the reaction CO* → C* + O* on Al-terminated θ-CuAl2(001) precovered with 10.9 O per nm², 1.46 nm² cell
functional: RPBE//rev-vdW-DF2
remark: not checked against measurements; the surface itself rearranges; the layer rearranges into a higher form than its reference, and a lower one may exist; an adsorbed state may be short-lived; the layer has a lower arrangement that the search missed; may include a further rebuilding of the surface
ΔEr (each adsorbed species calculated separately): -2.49 eV

amorphous InGaZnO4 (cooled at 270 K/ps), O atom (bonded to 2 Ga and 1 Zn; 2.39 Å from the defect) at interstitial H (charge -1; as H on metal; nearest metals Ga at 1.8 Å, Zn at 1.8 Å, Zn at 2.0 Å, Ga at 2.7 Å and In at 3.5 Å)
functional: r²SCAN
remark: such values missed their lab check; a learned potential made the glass; usually not the lowest form at this charge
NQCC C_Q for ¹⁷O: 4.41 MHz
quadrupolar asymmetry: 0.79

the reaction CoH(PF3)4(g) + SiH3N(CH3)2(g) → CoSi(s) + 4 PF3(g) + CH3NCH2(g) + 5/2 H2(g)
functional: RPBE//rev-vdW-DF2
remark: this method missed its lab check, putting depositions too far uphill
ΔE_elec of reaction: 1.52 eV
Gibbs free energy of reaction at 200 °C and 1 bar partial pressure of each gas: -2.75 eV
Gibbs free energy of reaction at 300 °C and 1 bar partial pressure of each gas: -3.53 eV
Gibbs free energy of reaction at 400 °C and 1 bar partial pressure of each gas: -4.30 eV

Si(OEt)4 adsorbed on α-cristobalite SiO2(101) with 2.4 OSiMe3 and 2.4 OH per nm², intact molecule, surface coverage 0.61 nm^-2
functional: r2SCAN+rVV10
remark: one of several forms of this termination
shortest H···O hydrogen-bond distance (surface O-H donor): 1.82 Å
largest Δd(C-O) on adsorption: 0.021 Å
largest Δd(Si-O) on adsorption: -0.010 Å

gaseous Si(O)MeCl, name: chloro(methyl)oxosilicon
functional: PBE0-D3(BJ)//ωB97X-D3(BJ)
remark: not checked against measurements
vertical ionization potential: 10.49 eV
first adiabatic ionization energy: 9.96 eV
electron affinity E(optimized neutral) − E(optimized anion): 1.12 eV
vertical detachment energy of the anion: 2.25 eV

N2H4* → NH2NH* + H* on Rh(111) precovered with 6.0 Cl/nm², slab cell with a surface area of 1.01 nm²
functional: optB88-vdW//rev-vdW-DF2
remark: not checked against measurements
ΔEr (each adsorbed species calculated separately): 0.33 eV

Cu6 cluster on Ti(0001), unreacted with the surface
functional: RPBE
remark: the same calculation in r2SCAN+rVV10 missed its lab check; the slab's magnetism may be an artefact
energy of the heaped or upright form less the flat-lying form: 1.23 eV

P63mc ZnO containing 1.2×10²¹ cm⁻³ of Sb_Zn substitutional defects (2.78% of Zn sites), neutral dopants in a periodic supercell, lattice constants fixed at the undoped r2SCAN values, 3m site symmetry, without SOC
functional: r²SCAN
remark: not checked against measurements; another form is close in energy, and other methods may prefer it
EF − EC (rigid-band approximation, undoped host at the same electron concentration): 1.216 eV
Fermi-level DOS of the undoped crystal in the rigid-band approximation (RBA) at the same electron density n: 2e+21 per eV per cm³

the reaction Mo(NH3)* → Mo(NH2)* + H* on Mo/N-terminated β-Mo2N(001)
functional: optB88-vdW//rev-vdW-DF2
remark: the same calculation in rev-vdW-DF2 missed its lab check; the barrier may be too low, as DFT didn't follow the whole path
Ea from the adsorbed reactant: 0.81 eV

isolated Nb adatom on 2 ML of pseudomorphic Nb on W(110)
functional: transition-state theory on r2SCAN+rVV10
remark: not checked against measurements; functionals disagree on its spin; the added element's arrangement is assumed; only a scale, as the barrier is under 3 kT
single-path hopping rate in the most favorable direction at 400 °C: 1.1e+11 s⁻¹

Ta-doped β-Ga2O3 (C2/m, 1.67% of Ga sites substituted, 6.3×10²⁰ cm⁻³), charge-neutral periodic doping, site bonded to 6 oxygen atoms, cell fixed to the undoped r2SCAN lattice, no spin-orbit interaction
functional: LAK on r2SCAN geometries
remark: not checked against measurements
Fermi-surface band velocity as a fraction of the undoped band's, corrected for folding by the dopant superlattice: 0.98
fraction of spectral weight remaining in the unfolded band at the Fermi surface (FS): 98 %
fraction of the band's weight on tantalum at the Fermi surface: 1.2 %
band weight on replaced host atom (undoped, at FS): 0.9 %

amorphous 3:1:1 indium-gallium-zinc oxide, In atom (with a share of the trapped electrons; neighbours O at 2.12, 2.12, 2.23, 2.33 and 2.64 Å; nearest metal In at 2.78 Å; 3.52 Å from the defect) at interstitial H (charge -1; as a hydroxyl; nearest metals Zn at 2.5 Å, Ga at 2.5 Å, Zn at 2.5 Å, In at 2.6 Å and In at 2.8 Å)
functional: LAK ΔSCF on r2SCAN geometries
remark: not checked against measurements; a learned potential made the glass; it may ionize in a larger cell; metals trap two of the electrons, and in HSE06 such forms are almost never as stable as charge +1; includes a lasting rearrangement of the glass; without the cell's charged background, about 0.2 eV higher per unit of positive charge
In 3d core-level binding energy shift relative to the In average in the defect-free film: -0.52 eV

reactant complex of the gas-phase oxidative addition RhCp(CO) + CH3OH → RhH(CH3O)Cp(CO), total electron spin 0
functional: ωB97X-D3(BJ)
entropy change from the isolated reactants at 298 K and 1 bar: -159.9 J/(mol K)
net Hirshfeld charge on the first reactant moiety: -0.18 e

aqueous oxidation of the Si-C bond of Si(OSiH3)3-CH3 (a cluster model of a low-k organosilicate) by HO2⁻, 3 more waters included explicitly, 1 mol dm⁻³ etchant, oxidation proceeds stepwise
functional: LC-ωPBE-D3(BJ)/SMD//B3LYP-D4
remark: this method missed its lab check
ΔG‡(25 °C, largest rise from reactants or any earlier minimum): 147.9 kJ mol⁻¹
log10 of the Eyring rate constant per bond (s⁻¹) at 25 °C and 1 M etchant: -13.1

the reaction CH3CHOH* → CH2CHOH* + H* on Ru(0001)
functional: harmonic transition-state theory on r2SCAN+rVV10//rev-vdW-DF2
remark: the same calculation in rev-vdW-DF2 missed its lab check on barriers
log10 of the forward rate coefficient in s⁻¹ at 200 °C: 10.0
log10 of the forward rate coefficient in s⁻¹ at 300 °C: 10.6
log10 of the forward rate coefficient in s⁻¹ at 400 °C: 11.0
log₁₀(k_−1/s⁻¹), reverse step, per site with θ = 1 for each reacting adsorbate, T = 300 °C: 5.2

amorphous 1:1:4 indium-gallium-zinc oxide, O atom (bonded to 2 In and 1 Ga; 3.12 Å from the defect) at interstitial H (charge -1; as H on metal; nearest metals Ga at 1.6 Å, In at 2.2 Å, Zn at 2.5 Å, In at 3.4 Å and Ga at 3.5 Å)
functional: LAK on r2SCAN geometries
remark: such values missed their lab check; a learned potential made the glass; usually not the lowest form at this charge; includes a lasting rearrangement of the glass
NQCC C_Q for ¹⁷O: 3.98 MHz